1. (010) Hg3TeS2 surface (space group Cc, #9): r2SCAN surface energy 0.16 J/m²
2. (001) Co2ZnSi surface (space group P4/mmm, #123): r2SCAN surface energy 2.09 J/m²
3. WIr2 (space group Cmcm), (310) surface: r2SCAN surface energy 3.21 J/m²
4. (213) Be2SnGeP4 surface (space group I-4, #82): r²SCAN+rVV10 surface energy 1.27 J/m²